Computed values

crystal  symmetry  method  electrical resistivity of a square nanowire 8 nm wide at 300 K (r2SCAN) [micro-ohm cm]
CrB-type VB  Cmcm  r2SCAN  22.4
cubic OsTcHf₂  Fm-3m  r2SCAN  20.2
cubic RuCaH₃  Pm-3m  r2SCAN  5.6
orthorhombic AlCu₃NiCa  Amm2  r2SCAN  15.2
TaMoAs2  P-6m2  r2SCAN  28.5
hexagonal PtLaSi  P-6m2  r2SCAN  46.5
tetragonal WNb  P4/nmm  r2SCAN  15.1
rhombohedral Pt₇Na₃B₂  R-3m  r2SCAN  26.2